Simulation summary

Task: estimate the rev-vdW-DF2 result for PbZnBiCl (P-6m2, hexagonal) ((0001) biaxial strain, ε = +2%).
Answer: volume per atom 28.7 A^3/atom

Task: estimate the PET-OMat-S (machine-learned potential) result for Hg3Sb2 (Pn-3m, cubic).
Answer: volume per atom 32.6 A^3/atom

Q: What does HSE06@PBE give for PbSnO2 (R3m) (+3% biaxial strain in the (0001) plane)?
A: The calculated smallest valence-to-conduction band gap at the same k-point is 2.053 eV.

Q: What does DFT-PBE give for NbV6Fe6C8 (P6/m, hexagonal)?
A: The max. atomic spin moment ms is 0.170 μ_B.

Task: estimate the EAM (force field) result for L10 FeNi (P4/mmm) (+2% biaxial strain in the (001) plane) (remark: without LO-TO splitting).
Answer: top zone-centre optical mode 523 1/cm

Q: What does DFT-PBE give for Mg2YSbO2 (I4/mmm, tetragonal) (P = 4 GPa)?
A: The density of states within about 0.2 eV of the Fermi energy is 0.025 states/eV per atom.

Q: What does revTPSS give for CoNi (Pm-3m, cubic) (remark: doubtful: it includes the strain energy of another functional's geometry)?
A: The E − E(P4/nmm) is 157.7 meV/atom.

Task: estimate the DFT-PBEsol result for SnGeSiN4 (Cm, monoclinic) ((001) biaxial strain, ε = -0.5%).
Answer: lattice constant a 10.15 Å, b 5.909 Å, unit-cell edge length c 5.904 Å, crystal density 6.305 g/cm^3, mean nearest-neighbour distance 1.897 Å and shortest N–neighbor distance in the first coordination shell 1.779 Å

Q: What does PBE0 give for STO (P6_3/mmc, hexagonal) ((0001) biaxial strain, ε = +2.4%)?
A: The calculated energy gap is 3.95 eV.
When unstrained SrTiO3 (cubic perovskite, Pm-3m) is measured, the band gap is 3.2 eV.

Q: What does DFT-PBE give for n = 2 Ruddlesden–Popper Sr3Ti2O7 (uniaxially strained by -1.6% along [110])?
A: The average electron effective mass is 0.61 m_0.

Task: estimate the DFT-PBEsol result for Y2Sc2InN5 (R3m, rhombohedral) (uniaxial strain ∥ [0001]: -2.25%, transverse dimensions constant).
Answer: mean nearest-neighbour distance 2.297 Å, shortest Y–neighbor distance in the first coordination shell 2.341 Å and longest center-to-vertex distance in the Y coordination polyhedron 2.382 Å

Task: estimate the DFT (r2SCAN) result for WC-type tantalum mononitride (uniaxially strained by +1.2% along [0001]) (remark: without LO-TO splitting).
Answer: top zone-centre optical mode 528 1/cm